{"compound": "amorphous In-Ga-Zn oxide (In:Ga:Zn = 1:1:4)", "system": "O atom (bonded to 4 Zn; 3.56 Å from the defect) at an O vacancy holding one H (charge +1; as H on metal; the missing O was bonded to 4 Zn; nearest metals Zn at 2.1 Å, Zn at 2.3 Å, Zn at 2.4 Å, Zn at 2.6 Å and Zn at 3.3 Å)", "method": "LAK on r²SCAN geometries", "remark": "such values missed their lab check; a learned potential made the glass; includes a lasting rearrangement of the glass", "¹⁷O quadrupole coupling constant (C_Q) [MHz]": -2.03}
{"compound": "amorphous In-Zn mixed oxide with a molar In-to-Zn ratio of 1:5", "system": "O atom (bonded to 4 Zn; 2.95 Å from the defect) at an O vacancy holding one H (charge +1; as H on metal; the missing O was bonded to 4 Zn; nearest metals Zn at 2.0 Å, Zn at 2.1 Å, Zn at 2.2 Å, Zn at 2.6 Å and Zn at 3.6 Å)", "method": "HSE06 on r²SCAN geometries", "remark": "such values missed their lab check; a learned potential made the glass; includes a lasting rearrangement of the glass", "¹⁷O quadrupole coupling constant (C_Q) [MHz]": -2.06}
{"compound": "low-density non-crystalline InGaZnO4 (mass density 4.75 g/cm³)", "system": "O atom (bonded to 1 In and 2 Ga; 3.36 Å from the defect) at interstitial H (charge -1; as a hydroxyl; nearest metals Ga at 2.3 Å, In at 2.6 Å, Zn at 3.0 Å, Ga at 3.1 Å and In at 3.1 Å)", "method": "r²SCAN", "remark": "such values missed their lab check; a learned potential made the glass; metals trap two of the electrons, and in HSE06 such forms are almost never as stable as charge +1", "¹⁷O quadrupole coupling constant (C_Q) [MHz]": 5.34, "η_Q": 0.40}
{"compound": "amorphous In-Ga-Zn oxide (In:Ga:Zn = 2:1:1)", "system": "O atom (bonded to 4 In; 2.95 Å from the defect) at an O vacancy holding two H (charge +2; as one H on metal and a hydroxyl; the missing O was bonded to 1 In, 1 Ga and 1 Zn; nearest metals Ga at 1.8 Å, Zn at 2.1 Å, In at 2.1 Å, Ga at 3.0 Å and Zn at 3.6 Å)", "method": "r²SCAN", "remark": "such values missed their lab check; a learned potential made the glass; includes a lasting rearrangement of the glass", "¹⁷O quadrupole coupling constant (C_Q) [MHz]": -2.65, "η_Q": 0.60}
{"compound": "amorphous In-Ga mixed oxide with a molar In-to-Ga ratio of 1:1", "system": "O atom (bonded to 2 In and 1 Ga at 1.83 to 2.16 Å), pristine, quenched model 2", "method": "r²SCAN", "remark": "such values missed their lab check; a learned potential made the glass", "¹⁷O quadrupole coupling constant (C_Q) [MHz]": -2.65, "η_Q": 0.71}
{"compound": "a-In–Ga–Zn–O with cation ratio In:Ga:Zn = 1:3:2", "system": "O atom (bonded to 2 Ga and 2 Zn at 1.95 to 2.06 Å), pristine, quenched model 3", "method": "LAK on r²SCAN geometries", "remark": "such values missed their lab check; a learned potential made the glass; the sign means little, as η is near 1", "¹⁷O quadrupole coupling constant (C_Q) [MHz]": -1.54}
{"compound": "amorphous In2O3", "system": "O atom (bonded to 3 In; 3.30 Å from the defect) at interstitial H (charge -1; as a hydroxyl; nearest metals In at 2.3 Å, In at 2.6 Å, In at 2.7 Å, In at 2.8 Å and In at 3.0 Å)", "method": "LAK on r²SCAN geometries", "remark": "such values missed their lab check; a learned potential made the glass; it may ionize in a larger cell; metals trap two of the electrons, and in HSE06 such forms are almost never as stable as charge +1; includes a lasting rearrangement of the glass", "¹⁷O quadrupole coupling constant (C_Q) [MHz]": 4.68}
{"compound": "a-In–Ga–Zn–O with cation ratio In:Ga:Zn = 4:2:3", "system": "O atom (bonded to 2 In and 1 Ga at 1.84 to 2.12 Å), pristine, quenched model 5", "method": "r²SCAN with semicore states", "remark": "such values missed their lab check; a learned potential made the glass", "¹⁷O quadrupole coupling constant (C_Q) [MHz]": 4.75}
{"compound": "amorphous In-Ga-Zn oxide (In:Ga:Zn = 3:1:1)", "system": "O atom (bonded to 2 In, 1 Ga and 1 Zn; 3.55 Å from the defect) at an O vacancy (charge +2; the missing O was bonded to 2 In, 1 Ga and 1 Zn; nearest metals Zn at 2.1 Å, In at 2.4 Å, Ga at 2.5 Å, In at 2.7 Å and Zn at 3.3 Å)", "method": "LAK on r²SCAN geometries", "remark": "such values missed their lab check; a learned potential made the glass; includes a lasting rearrangement of the glass", "¹⁷O quadrupole coupling constant (C_Q) [MHz]": -1.74}
{"compound": "amorphous Ga-Zn oxide (Ga:Zn = 1:5)", "system": "O atom (bonded to 2 Ga and 1 Zn; 3.38 Å from the defect) at an O vacancy (charge +2; the missing O was bonded to 1 Ga and 3 Zn; nearest metals Zn at 2.3 Å, Zn at 2.4 Å, Ga at 2.7 Å, Zn at 2.7 Å and Zn at 3.2 Å)", "method": "HSE06 on r²SCAN geometries", "remark": "such values missed their lab check; a learned potential made the glass", "¹⁷O quadrupole coupling constant (C_Q) [MHz]": 5.73}
{"compound": "a-In–Ga–Zn–O with cation ratio In:Ga:Zn = 1:3:6", "system": "O atom (bonded to 3 Zn; 2.93 Å from the defect) at an O vacancy (charge 0; the missing O was bonded to 4 Zn; nearest metals Zn at 1.6 Å, Zn at 1.7 Å, Zn at 1.8 Å, Zn at 1.9 Å and Zn at 2.7 Å)", "method": "LAK on r²SCAN geometries", "remark": "such values missed their lab check; a learned potential made the glass; the sign means little, as η is near 1", "¹⁷O quadrupole coupling constant (C_Q) [MHz]": 3.98}
{"compound": "amorphous In-Zn mixed oxide with a molar In-to-Zn ratio of 1:1", "system": "O atom (neighbours Zn at 1.97 Å (which has 4 O), Zn at 2.04 Å (4 O), In at 2.09 Å (5 O), In at 2.18 Å (6 O); 2.69 Å from the defect) at an O vacancy holding one H (charge +1; as H on metal; the missing O was bonded to 2 In and 1 Zn; nearest metals In at 2.0 Å, Zn at 2.1 Å, In at 2.2 Å, In at 3.1 Å and Zn at 3.7 Å)", "method": "r²SCAN", "remark": "such values missed their lab check; a learned potential made the glass", "¹⁷O quadrupole coupling constant (C_Q) [MHz]": 3.76, "η_Q": 0.25}
{"compound": "amorphous Ga-Zn mixed oxide with a molar Ga-to-Zn ratio of 1:2", "system": "O atom (bonded to 3 Zn; 2.51 Å from the defect) at an O vacancy (charge +2; the missing O was bonded to 1 Ga and 3 Zn; nearest metals Ga at 2.1 Å, Zn at 2.2 Å, Zn at 2.4 Å, Zn at 3.1 Å and Zn at 3.1 Å)", "method": "LAK on r²SCAN geometries", "remark": "such values missed their lab check; a learned potential made the glass", "¹⁷O quadrupole coupling constant (C_Q) [MHz]": 4.15}
{"compound": "a-In–Ga–Zn–O with cation ratio In:Ga:Zn = 2:2:1", "system": "O atom (bonded to 2 Ga and 1 Zn at 1.83 to 2.02 Å), pristine, quenched model 1", "method": "r²SCAN", "remark": "such values missed their lab check; a learned potential made the glass", "¹⁷O quadrupole coupling constant (C_Q) [MHz]": 4.58, "η_Q": 0.58}
{"compound": "amorphous Ga2O3", "system": "O atom (bonded to 3 Ga; 2.65 Å from the defect) at an O vacancy holding two H (charge +2; as one H on metal and a hydroxyl; the missing O was bonded to 3 Ga; nearest metals Ga at 1.8 Å, Ga at 1.8 Å, Ga at 2.6 Å, Ga at 3.1 Å and Ga at 3.5 Å)", "method": "LAK on r²SCAN geometries", "remark": "such values missed their lab check; a learned potential made the glass", "¹⁷O quadrupole coupling constant (C_Q) [MHz]": 5.39}
{"compound": "a-In–Ga–Zn–O with cation ratio In:Ga:Zn = 10:1:1", "system": "O atom (bonded to 4 In; 2.76 Å from the defect) at an O vacancy holding two H (charge 0; as two H on metals; the missing O was bonded to 4 In; nearest metals In at 2.1 Å, In at 2.2 Å, In at 2.3 Å, In at 2.3 Å and In at 3.4 Å)", "method": "r²SCAN", "remark": "such values missed their lab check; a learned potential made the glass", "¹⁷O quadrupole coupling constant (C_Q) [MHz]": 1.86, "η_Q": 0.39}